Calculated properties

## clean m-HfO2(001), C atom (in C6H16NSi; bonded to 3 H and C; one of 4 alike) of reacted SiH3(NiPr2) (split into C6H16NSi (on Hf and O) and H (on Hf)), coverage 0.95 per nm²
r2SCAN ΔSCF on r2SCAN+rVV10 geometries results
remark: its lab check passed, but had no case like this; the surface is metastable, as it has a lower form; other products may be lower
C 1s binding energy (referenced to the vacuum level of the adsorbate-free surface, calibrated to one measured line): 290.27 eV

## α-cristobalite SiO2(101) surface with 4.9 single silanol groups per nm², C atom (in a molecule with no bond to the surface; bonded to O and 2 C; one of 4 alike) of intact adsorbed Pd(acac)2, coverage 0.61 per nm²
HSE06 ΔSCF on r2SCAN+rVV10 geometries results
remark: its lab check passed, but had no case like this
C 1s binding energy (referenced to the vacuum level of the adsorbate-free surface, calibrated to one measured line): 292.93 eV